When the reaction [C2H3O2]* + Hf(MeCp)2Me2 → Me* + [C2H3O2]Hf(MeCp)2Me (Hf(MeCp)2Me2 = dimethylbis(methylcyclopentadienyl)hafnium) at a full inhibitor layer of acetic acid (bound by AcOH + OH* → C2H3O2* + H2O; 3.4 per nm²) on amorphous SiO2 with 4.1 OH per nm² (1.45 nm² cell, gas at 10 Pa) is calculated with transition-state theory on HSE06-D3(BJ)//r2SCAN+rVV10 (remark: not checked against measurements; an unconfirmed saddle; one patch of a glass that a learned potential made; the slab has a lower form; with estimated vibrations), the Arrhenius activation energy E_a with the adsorbed state as initial state, T = 250 °C is 1.53 eV, the base-10 logarithm of the unimolecular rate constant from the adsorbed state in s⁻¹ at 250 °C is -2.4, the common logarithm of the rate coefficient for the reverse process (per second) at 250 °C is -7.0 and the lg of the reactive collision probability at the surface at 250 °C is -12.7.